First-principles data

GaO$_6$Sr$_2$Ta (space group #124) by DFT (PBEsol) → E − E(I4/m ordering) 29.98 meV per atom
O$_6$Sr$_2$TiZr (space group #127) by PBE+D2 (remark: doubtful: it includes the strain energy of another functional's geometry) → E − E(I4/m ordering) 4.566 meV per atom
GaO$_6$SbSr$_2$ (space group #127) by vdW-DF-cx (remark: doubtful: it includes the strain energy of another functional's geometry) → E − E(I4/m ordering) 17.08 meV per atom
O$_6$RuSnSr$_2$ (space group #124) by DFT (PBE) (remark: doubtful: it includes the strain energy of another functional's geometry) → E − E(I4/m ordering) -8.588 meV per atom
HfO$_6$Sr$_2$Zr (space group #127) by DFT-LDA → E − E(I4/m ordering) -0.128 meV per atom
HfO$_6$SnSr$_2$ (space group #124) by r2SCAN+rVV10 (remark: doubtful: it includes the strain energy of another functional's geometry) → E − E(I4/m ordering) 4.949 meV per atom
Sr2ZrSnO6 (space group P4/mcc) by r2SCAN meta-GGA (remark: doubtful: it includes the strain energy of another functional's geometry) → E − E(I4/m ordering) 7.350 meV per atom
NbO$_6$RuSr$_2$ (space group #127) by r2SCAN meta-GGA (remark: doubtful: it includes the strain energy of another functional's geometry) → E − E(I4/m ordering) 20.49 meV per atom
NbO$_6$Pb$_2$Ru (space group #127) by DFT (PBEsol) (remark: doubtful: it includes the strain energy of another functional's geometry) → E − E(I4/m ordering) 16.17 meV per atom
Sr2HfRuO6 (space group P4/mbm) by r2SCAN meta-GGA (remark: doubtful: it includes the strain energy of another functional's geometry) → E − E(I4/m ordering) 8.693 meV per atom
O$_6$SnSr$_2$Ti (space group #127) by DFT (PBE) → E − E(I4/m ordering) -1.963 meV per atom
MgO$_6$Sr$_2$W (space group #124) by DFT (PBEsol) → E − E(I4/m ordering) 99.22 meV per atom